Calculated properties

Q: What does rev-vdW-DF2 give for the band of the symmetric Si-O stretch of O bonded to two Si (mixed with the rock of CH3 bonded to Si; motion of the slab's own bonds; 2 modes per cell) at the reacting site after the step O-H* + O-SiMe2(NMe2)* → (O)2SiMe2* + HNMe2 (earlier: SiMe2(NMe2)2 binds at O-H and loses NMe2 as HNMe2) on a-SiO2 (4.1 OH/nm²) (in-plane cell area of 1.5 nm²) (remark: such values missed their lab check in r2SCAN+rVV10; one small patch, and a learned potential made the glass; the product may have lower forms; less sure, as it couples to atoms that were held)?
A: The harmonic vibrational frequency (intensity-weighted average) is 732 cm⁻¹.